PBEsol predicts that NaBa2AgBr6 [R3] (at 1 GPa) has a volume of 31 Å³ per atom.

PBEsol gives indium metal (In) [Cmcm] a calculated band gap of 0.0 eV. Measurements on In (phase not stated) find a band gap of 0 eV (a metal, no gap).